Simulation summary

crystal; symmetry; method; remark; result
pyrochlore Pt2Nd2O7; -; GW (G0W0 from r²SCAN); 4f levels left out; "calculated smallest direct band-gap energy Eg,dir 3.03 eV; quasiparticle residue at the top of the valence band 0.74; CBM quasiparticle weight Z 0.77; calculated fundamental gap including spin–orbit effects 2.56 eV; calculated lowest direct bandgap including spin-orbit interaction 2.75 eV"
Bi2CsBr7; P-1; HSE06; -; "calculated smallest direct band-gap energy Eg,dir 3.74 eV; calculated fundamental gap including spin–orbit effects 2.82 eV; calculated lowest direct bandgap including spin-orbit interaction 2.85 eV"
natisite-type VLi2SiO5; -; HSE06; -; calculated smallest direct band-gap energy Eg,dir 4.05 eV
PaCu2Na2Se4; C2/m; HSE06; -; calculated smallest direct band-gap energy Eg,dir 1.60 eV